Formula	Symmetry	Functional	Result
LuAgTe2	I41/amd	r2SCAN+rVV10	frequency of the lowest Γ-point optical mode -25 cm-1; highest phonon frequency 167 cm-1
monoclinic BiCdO₂I	P2₁/m	r2SCAN+D4	frequency of the lowest Γ-point optical mode 48 cm-1; highest optical phonon frequency for q → 0 including the nonanalytic term 538 cm-1; minimum principal static dielectric constant ε_s,min 11.13
LiScTe2	P-3m1	r2SCAN+rVV10	frequency of the lowest Γ-point optical mode 98 cm-1; highest optical phonon frequency for q → 0 including the nonanalytic term 338 cm-1
monoclinic K₂BaSnS₄	Cm	r2SCAN+rVV10	frequency of the lowest Γ-point optical mode 68 cm-1; highest optical phonon frequency for q → 0 including the nonanalytic term 358 cm-1
monoclinic ThOCl₂	P2₁/m	r2SCAN+rVV10	frequency of the lowest Γ-point optical mode 87 cm-1; highest optical phonon frequency for q → 0 including the nonanalytic term 597 cm-1; mean infrared-active phonon frequency 160 cm-1
CsLiMoO4	I-4	r2SCAN+rVV10	frequency of the lowest Γ-point optical mode 45 cm-1; highest optical phonon frequency for q → 0 including the nonanalytic term 945 cm-1; mean infrared-active phonon frequency 89 cm-1
hexagonal RbSb₄O₆Cl	P6/mmm	r2SCAN+rVV10	frequency of the lowest Γ-point optical mode -11 cm-1; highest optical phonon frequency for q → 0 including the nonanalytic term 752 cm-1
tetragonal Rb₂CdF₄	I4/mmm	r2SCAN+rVV10	frequency of the lowest Γ-point optical mode 62 cm-1; highest optical phonon frequency for q → 0 including the nonanalytic term 485 cm-1